Computed values

Sc2MoO6 (space group P42/mnm)
functional: r2SCAN
κph,a (300 K, r2SCAN BTE): 6.97 W/mK
b-axis κl at T = 300 K obtained by solving the BTE with the r²SCAN functional: 6.97 W/mK
lattice contribution to the c-axis thermal conductivity at 300 K from Boltzmann transport theory at the r2SCAN level: 7.22 W/mK
mean free path above which phonons carry half of the heat at 300 K (Boltzmann transport, r²SCAN): 14.7 nm
r2SCAN-BTE orientationally averaged lattice thermal conductivity at 300 K in the isotopically pure limit: 7.10 W/mK
four-phonon contribution to the total scattering rate of heat-carrying phonons at 300 K (BTE, r2SCAN): 12.6 %

Ca3CdO4 (space group Cmmm)
functional: r2SCAN
V/N: 13.5 Å³/atom

Ta4GeC2 (space group Cmcm)
functional: r2SCAN
compression modulus: 256 GPa

ilmenite NaSbO3 (space group R-3)
functional: r2SCAN
shear modulus: 42 GPa
elastic modulus: 108 GPa

orthorhombic CuPdO2 (space group Pmna, No. 53)
functional: r2SCAN
compression modulus: 174 GPa

monoclinic Ti3Ni4P4 (space group Pm, No. 6)
functional: r2SCAN
magnetic moment: 0.00 μB per atom

lanarkite-type Pb2O(SeO4)
functional: HSE06
calculated min. direct gap: 4.02 eV

orthorhombic Ag2O3 (disilver trioxide) (space group Fdd2, No. 43)
functional: r²SCANh
formation energy per atom: 0.07 eV per atom
experimental value: formation enthalpy = 33.9 kJ/mol, or 0.0703 eV/atom (298 K)